Calculated properties

formula	space group	system	theory	result	experimental value
CsRbGeBr4	I4mm	+1% biaxial strain in the (110) plane	r2SCAN+D3(BJ)-ATM	mean atomic volume 38 Å^3/atom	-
In2SSe2	Cm	-	r2SCAN	lowest ω_opt(Γ) (< 0 if imaginary) 28.48 cm^-1; directionally averaged lattice thermal conductivity κ_L at 300 K 2.646 W/m-K; κ_l,avg (300 K, no isotope scattering) 2.669 W/m-K	-
L12 Mn3Ge	-	-	r2SCAN+SOC	magnetic moment 2.4 Bohr magnetons per atom	Mn3Ge (D0_22, I4/mmm): saturation moment per atom = 0.23 μB (298 K, composition Mn3.4Ge)
IrCuZnAl	I-4m2	on the lattice of IrCuZnGa	r2SCAN	average nearest-neighbor distance 2.640 Å; average nearest-neighbor distance at the 12-coordinate Al site 2.659 Å	-
tiemannite (HgSe)	-	-1% uniaxial strain along [111]	Stillinger-Weber (force field)	ΔE vs. the undeformed cell 0.523 meV/atom; longitudinal stress in uniaxial tension (+) or compression (−) -0.592 GPa	-
Sn6S3Te2Se	Cm	-	r2SCAN	heat of formation -0.4 eV/atom	-
MgCd3Te3S	Cm	-	GW (G0W0@PBEsol)	calculated band gap E_g 1.8 eV	-
Ge3Si7	R3m	-	r2SCAN-L	heat of formation 0.0 eV/atom	-